r²SCAN ΔSCF on r²SCAN+rVV10 geometries run on bare NiAl(110) surface, surface Al atom (bonded to 6 Ni and 3 Al, and to F of the adsorbate; 0.1 Å above the adsorbate-free surface's top heavy atom) beside reacted WF6 (split into F5W (on Al and Ni) and F (on Al)), at a coverage of 1.08/nm² (remark: its lab check passed, but had no case like this; its calibration, in a metal, may not carry over; other products may be lower) finished: binding energy of the Al 2p3/2 photoemission line (zero at the Fermi level, calibrated using one measured line) = 72.93 eV
HSE06 ΔSCF on r²SCAN+rVV10 geometries run on amorphous Al2O3 with 7.2 OH per nm², surface Al atom (bonded to 5 O, and to N of the adsorbate; 1.9 Å below the adsorbate-free surface's top heavy atom) beside reacted Al(NMe2)3 (turned into C6H19AlN3 (with H from the slab, on Al and O)), coverage 0.90 per nm² (remark: its lab check passed, but had no case like this; one small patch, and a learned potential made the glass; the surface is metastable, as it has a lower form; its calibration, in a metal, may not carry over; other products may be lower) finished: E_B(Al 2p3/2) (adsorbate-free surface E_vac = 0, calibrated to one experimental line) = 79.59 eV
HSE06 ΔSCF on r²SCAN+rVV10 geometries run on F-covered α-cristobalite SiO₂(101) (F coverage = 4.9 nm⁻²), Al atom (bonded to 3 Cl, and to F of the surface) of intact adsorbed AlCl3, at a coverage of 0.61/nm² (remark: its lab check passed, but had no case like this; its calibration, in a metal, may not carry over) finished: E_B(Al 2p3/2) (adsorbate-free surface E_vac = 0, calibrated to one experimental line) = 81.54 eV
r²SCAN ΔSCF on r²SCAN+rVV10 geometries run on gaseous triethoxoaluminium (Al(OEt)3), Al atom (bonded to 3 O), isolated molecule (remark: its lab check passed, but lacked some of these elements; its calibration, in a metal, may not carry over) finished: Al 2p3/2 BE (vs. E_vac, one-point calibration to experiment) = 80.02 eV
r²SCAN ΔSCF on r²SCAN+rVV10 geometries run on bare Al(111), surface Al atom (bonded to 6 Al, and to Cl and Mo of the adsorbate; 0.4 Å above the adsorbate-free surface's top heavy atom) beside intact adsorbed MoO2Cl2, coverage 0.91 per nm² (remark: its lab check passed, but had no case like this; partly dissociated, with a bond stretched by over 18%; at best metastable, as a reacted form is lower) finished: binding energy of the Al 2p3/2 photoemission line (zero at the Fermi level, calibrated using one measured line) = 73.12 eV, Al 2p3/2 core-level shift with respect to the substrate line = 0.47 eV, initial-state part of BE(Al 2p3/2) − BE(substrate Al 2p3/2) = 0.47 eV, core-hole screening contribution to the Al 2p3/2 BE shift relative to the substrate signal = 0.00 eV
r²SCAN ΔSCF on r²SCAN+rVV10 geometries run on bare AlN(10-10), surface Al atom (bonded to 3 N, and to Cl of the adsorbate; 0.1 Å above the adsorbate-free surface's top heavy atom) beside reacted SiMe3Cl (split into C3H9Si (on Al and N) and Cl (on Al)), coverage 1.08 per nm² (remark: its lab check passed, but had no case like this; its calibration, in a metal, may not carry over; other products may be lower) finished: E_B(Al 2p3/2) (adsorbate-free surface E_vac = 0, calibrated to one experimental line) = 78.60 eV
PBEsol ΔSCF on r²SCAN+rVV10 geometries run on (111) face of TiN with a full O adlayer, one-third H-capped, occupying the positions of the missing next N layer, Al atom (in C5H14AlO; bonded to O and 2 C, and to O of the surface) of reacted AlMe2(OiPr) (turned into C5H14AlO (with H from the slab, on O)), at a coverage of 1.08/nm² (remark: its lab check passed, but had no case like this; an idealized termination; its calibration, in a metal, may not carry over; other products may be lower; the hole is probably overscreened in this small cell) finished: binding energy of the Al 2p3/2 photoemission line (zero at the Fermi level, calibrated using one measured line) = 73.91 eV
PBEsol ΔSCF on r²SCAN+rVV10 geometries run on bare RuAl(110) surface, surface Al atom (bonded to 6 Ru and 4 Al, and to N of the adsorbate; level with the adsorbate-free surface's top heavy atom) beside intact adsorbed pyrrole, at a coverage of 1.00/nm² (remark: its lab check passed, but had no case like this; its calibration, in a metal, may not carry over) finished: binding energy of the Al 2p3/2 photoemission line (zero at the Fermi level, calibrated using one measured line) = 72.28 eV
r²SCAN ΔSCF on r²SCAN+rVV10 geometries run on Ru(0001), with a quarter layer of O in hcp hollows (2×2), Al atom (in CH3Al; bonded to C, and to O and 2 Ru of the surface) of reacted AlHMe2 (split into CH4Al (on O and Ru) and CH3 (on Ru)), coverage 0.99 per nm² (remark: its lab check passed, but had no case like this; its calibration, in a metal, may not carry over; other products may be lower) finished: binding energy of the Al 2p3/2 photoemission line (zero at the Fermi level, calibrated using one measured line) = 73.06 eV